First-principles data

When rock-salt AlN doped with 8.33 at.% Er (cation basis) (stress-free, one quasi-random Al44Er4N48 cell) is calculated with r2SCAN+rVV10, the volume per cation is 17.58 Å³.
When Pca2₁ ZrO2 with 6.25% Ge on the cation sites ((111) film at 0% biaxial strain, one quasi-random Zr30Ge2O64 cell, uniform polarization reversal through the tetragonal structure) is calculated with r2SCAN+rVV10, the V_TS per cation is 33.98 Å³ and the calculated E_g (at the transition state) is 4.46 eV.
We ran r2SCAN+rVV10 on GaN (wurtzite, P6_3mc) (stress-free, lowest unconstrained path found for polarization reversal in 48 formula units) and found that its V_TS per cation is 23.18 Å³, its axial ratio c/a at the transition state is 1.643 and its calculated E_g (at the transition state) is 2.20 eV.
When rock-salt Al0.75Sc0.25N doped with 2.08 at.% Gd (cation basis) (stress-free, one quasi-random Al35Sc12GdN48 cell) is calculated with r2SCAN+rVV10, the volume per cation is 18.48 Å³.
We ran r2SCAN+rVV10 on monoclinic P21/c Hf0.5Zr0.5O2 with 3.12% cation-site Zn doping and 1.56% of O sites vacant for charge compensation (clamped to the polar phase's (001) plane at 0% biaxial strain, in its own lowest orientation, one quasi-random Zr16Hf15ZnO63 cell) and found that its volume per cation is 34.39 Å³ and its σ_∥ (mean in-plane stress, tensile positive) is -0.8 GPa.
We ran r2SCAN+rVV10 on the non-polar orthorhombic Pbcn polymorph of HfO2 with 6.25 cat.% Si and uncompensated vacancies on 1.56% of O sites (stress-free, one quasi-random Hf30Si2O63 cell) and found that its volume per cation is 34.70 Å³.
We ran r2SCAN+rVV10 on rock salt AlN with Ge on 12.5% of the cation sites and compensating vacancies on 4.17% of the cation sites (stress-free, one quasi-random Al40Ge6N48 cell) and found that its volume per cation is 16.61 Å³.
When Gd-doped wurtzite GaN with Gd on 16.7% of cation sites ((0001) film at -3% biaxial strain, one quasi-random Ga40Gd8N48 cell, lowest unconstrained path found for polarization reversal in 48 formula units) is calculated with r2SCAN+rVV10 (remark: 4f levels left out), the V_TS per cation is 24.27 Å³, the axial ratio c/a at the transition state is 1.724 and the calculated E_g (at the transition state) is 2.03 eV.
When the antipolar Pbca polymorph of HfO2 co-substituted with gadolinium (12.5% of metal sites) and germanium (6.25% of metal sites) and compensated by oxygen vacancies (3.12% of oxygen sites) (stress-free, one quasi-random Hf26Gd4Ge2O62 cell) is calculated with r2SCAN+rVV10 (remark: a more distorted form of the stress-free antipolar phase is lower), the volume per cation is 33.62 Å³.
When polar Pca2₁ ZrO2 containing Ca on 3.12% of cation sites together with compensating O-site vacancies on 1.56% of O sites ((001) film at -1% biaxial strain, one quasi-random Zr31CaO63 cell, uniform polarization reversal with the polar and spacer layers swapping roles) is calculated with r2SCAN+rVV10, the V_TS per cation is 33.64 Å³ and the calculated E_g (at the transition state) is 4.16 eV.
When orthorhombic (oIII, Pca2_1) HfO2 with 3.12% of its oxygen sites left vacant without charge compensation ((001) film at 0% biaxial strain, Hf32O62 cell, uniform polarization reversal with the polar and spacer layers swapping roles) is calculated with r2SCAN+rVV10, the V_TS per cation is 33.09 Å³ and the calculated E_g (at the transition state) is 1.73 eV.
We ran r2SCAN+rVV10 on polar Pca2₁ Hf0.5Zr0.5O2 containing Mg on 3.12% of cation sites together with compensating O-site vacancies on 1.56% of O sites (clamped to the polar phase's (111) plane at -2% biaxial strain, in its own lowest orientation, one quasi-random Zr16Hf15MgO63 cell) and found that its volume per cation is 32.80 Å³ and its σ_∥ (mean in-plane stress, tensile positive) is -7.8 GPa.
We ran r2SCAN+rVV10 on the antipolar Pbca polymorph of Hf0.5Zr0.5O2 co-substituted with yttrium (6.25% of metal sites) and gadolinium (6.25% of metal sites) and compensated by oxygen vacancies (3.12% of oxygen sites) (stress-free, one quasi-random Hf14Zr14Y2Gd2O62 cell) and found that its volume per cation is 34.19 Å³.
We ran r2SCAN+rVV10 on La-doped wurtzite GaN with La on 16.7% of cation sites ((0001) film at +3% biaxial strain, one quasi-random Ga40La8N48 cell, lowest unconstrained path found for polarization reversal in 48 formula units) and found that its V_TS per cation is 26.77 Å³, its axial ratio c/a at the transition state is 1.556 and its calculated E_g (at the transition state) is 1.41 eV.
When magnesium and vanadium co-doped AlN, hexagonal BN-like polymorph with planarity enforced, 16.7% and 8.33% of cation sites respectively (stress-free, one quasi-random Al36Mg8V4N48 cell) is calculated with r2SCAN+rVV10, the volume per cation is 20.05 Å³ and the c/a lattice parameter ratio is 1.244.
We ran r2SCAN+rVV10 on La-doped wurtzite GaN with La on 25% of cation sites (stress-free, one quasi-random Ga36La12N48 cell) and found that its volume per cation is 26.68 Å³, its c/a lattice parameter ratio is 1.603 and its mean wurtzite u value is 0.3815.